First-principles data

Calculations on the (100) surface of MoPd2 (Cmcm) (8.2 Å film) with r2SCAN+SOC yield a work function of 4.97 eV.

With LDA, we obtain for the (110) surface of Sc-Hf-Rh-Zn compound ScHfRhZn (P4mm, #99) (9.1-Å-thick slab) a work function of 3.66 eV.

Calculations on the (100) surface of Co2Cu5 (Immm) (3.7 Å film) with r²SCAN yield a work function of 4.37 eV.

Calculations on the (101̄1) surface of Ta-Cr compound Ta₁₂Cr (R3̄m, #166) (4.6-Å-thick slab) with r²SCAN yield a work function of 4.08 eV.

Calculations on the (001) surface of zirconium telluride Zr₅Te₄ (I4/m, #87) (5.7-Å-thick slab) with r2SCAN+SOC yield a work function of 3.65 eV.

With HSE06, we obtain for the (001) surface of PdNi2B (Cmcm) (13.3 Å film) a work function of 4.11 eV.

With GGA-PBEsol, we obtain for a (100) film of LaAuInGa2 (about 9 Å thick ({100} on the underlying tetragonal axes), with Tl for the outermost Ga) a work function of 4.07 eV.

Calculations on the (11-20) surface of SrMgZn2Ge2 (P-3m1) (10.7 Å film) with LDA yield a work function of 3.53 eV.

Calculations on the (111) surface of Rh-Ga compound Rh₃Ga (Pm3̄m, #221) (10.9-Å-thick slab) with HSE06 yield a work function of 4.88 eV.

With r2SCAN+rVV10, we obtain for the (101̄0) surface of Y-Sc-Ni compound YSc₃Ni₄ (R3̄m, #166) (3.8-Å-thick slab) a work function of 2.72 eV.

With SCAN, we obtain for the (100) surface of Ca2PdH4 (I4/mmm) (8.8 Å film) a work function of 3.54 eV.

Calculations on a 2D sheet of nickel diselenide (NiSe₂) (P3̄m1, #164) (layer count 5) with TASK yield a work function of 5.06 eV.

Calculations on the (10-10) surface of SrLa2 (P-3m1) (6.6 Å film) with HSE06 yield a work function of 2.65 eV.

Calculations on the (110) surface of Rh-Pt compound Rh₅Pt₃ (P4/mmm, #123) (9.6-Å-thick slab) with r²SCAN yield a work function of 5.36 eV.

Calculations on the (001) surface of lanthanum iridium germanide LaIr₄Ge₆ (I4̄2m, #121) (4.5-Å-thick slab) with MVS (remark: doubtful) yield a work function of 5.00 eV.

With HSE06, we obtain for the (010) surface of Sc5S6 (C2/m) (5.4 Å film) a work function of 3.29 eV.